CaAg2F4 [Cmmm] / r²SCAN / nearest neighbours (Ca–F) 2.24 Å / nearest neighbours (Ag–F) 2.46 Å
CaRhGeSi2 [I4mm, #107] / r²SCAN / interband ε2 (0.5 eV) 78 / interband ε2 (0.75 eV) 69 / interband ε2 (1 eV) 44 / interband ε2 (1.25 eV) 31 / interband ε2 (1.5 eV) 32 / interband ε2 (2 eV) 14
K2MnSb2Se6 [C2/m, #12] / r2SCAN+rVV10 / mean Bader basin volume (K) 22.5 Å³ / mean Bader basin volume (Mn) 11.3 Å³ / mean Bader basin volume (Sb) 20.9 Å³ / mean Bader basin volume (Se) 34.9 Å³
Na2RuH6 [Cmcm, #63] / r2SCAN + spin-orbit coupling / valence spin splitting 0.00 meV / valence spin splitting coefficient α 0.00 eV Å / conduction spin splitting 0.00 meV / conduction spin splitting coefficient α 0.00 eV Å
CaCu2F8 [I422, #97] / r²SCAN / magnetic moment 0.00 μB per atom
RbCo2SbCl8 [R-3, #148] / r2SCAN+U+rVV10 / magnetic moment 0.00 μB per atom
BaCu5In [I-4m2, #119] / r²SCAN / absorption of a small sphere in water (400 to 700 nm) 21 μm²/μm³ / absorption of a small sphere in water (700 to 1350 nm) 4.4 μm²/μm³
Li4EuN2 [I41/amd, #141] / r²SCAN / sunlight absorbed by an opaque piece 77 % / daylight through a 10 nm film 75 % / width of hyperbolic range 0.00 eV / mean interband ε2 from 800 to 2500 nm 5.5
ThCr2Si2-type BaRh2As2 [I4/mmm] / r²SCAN / field gradient Vzz (As) -4.39 ×10²¹ V/m² / field gradient's asymmetry (As) 0.00 / quadrupole coupling size (As) 33.0 MHz / highest NQR line (As) 16.5 MHz
YAgW2O8 [P-1, #2] / r2SCAN shifted to the HSE06 gap / refractive index at 589 nm (at 17° from b) 2.15 / refractive index at 589 nm (at 13° from a) 2.24 / refractive index at 589 nm (nearly perpendicular to the ab plane) 2.38
C7H10F6O4 [C2/c, #15] / r2SCAN+rVV10 / hole mass (at 3° from a) 4.4 m_e / hole mass (along b) 11 m_e / hole mass (at 3° from the normal to the ab plane) 33 m_e
Zr4GeAs7 [Pm, #6] / r²SCAN / elastic constant (C46) 6.3 GPa
CrMnIr2 [Pmm2, #25] / r2SCAN + spin-orbit coupling / orbital moments (spins along a, Cr) 0.065 μB / orbital moments (spins along a, Mn) 0.064 μB / orbital moments (spins along b, Cr) 0.056 μB / orbital moments (spins along b, Mn) 0.060 μB
manganese(IV) oxide [I4/m, #87] / r2SCAN+U shifted to the HSE06 gap / onset of direct absorption at 1 per μm 3.13 eV / computed onset above band gap 0.10 eV / onset of direct absorption at 10 per μm 3.72 eV / direct absorption at 589 nm 0.00 per μm / efficiency of an ideal solar cell 0.5 μm thick by direct absorption 3.1 %
LiMg2Ga [Fm-3m] / r²SCAN / reflectance (450 nm) 79 % / reflectance (550 nm) 76 % / reflectance (633 nm) 69 % / reflectance (650 nm) 68 %
SrMg3Si3 [Cmcm, #63] / r²SCAN / mean Bader basin volume (Sr) 19.5 Å³ / mean Bader basin volume (Mg) 7.2 Å³ / mean Bader basin volume (Si) 37.7 Å³